Simulation summary

r2SCAN+U predicts that the (102) surface of CuBO2 [I-42d] has a surface energy σ of 0.59 J/m^2.
r²SCAN gives a (011)-oriented BiLa5O36Sb6Ti6 surface [C2] a surface energy σ of 0.95 J/m^2.
r²SCAN gives the (102) surface of TlAgCd2Se4 [I-4] a surface energy σ of 0.33 J/m^2.
r²SCAN predicts that a (101)-oriented Bi4Pb3Pt3 surface [P4/m] has a surface energy σ of 0.50 J/m^2.
r2SCAN+rVV10 predicts that the (101) surface of In2AsP [I-42d] has a surface energy σ of 0.97 J/m^2.
r2SCAN+rVV10 predicts that a (201)-oriented BLuMg2O5 surface [Pbam] has a surface energy σ of 1.18 J/m^2.
r²SCAN gives a (22-1)-oriented N6SrW2Zr surface [C2/c] (remark: perhaps lowered by a distortion) a surface energy σ of 1.19 J/m^2.
r²SCAN gives a (01-13)-oriented MoN3Ti2 surface [P-3m1] (remark: perhaps lowered by a distortion) a surface energy σ of 1.43 J/m^2.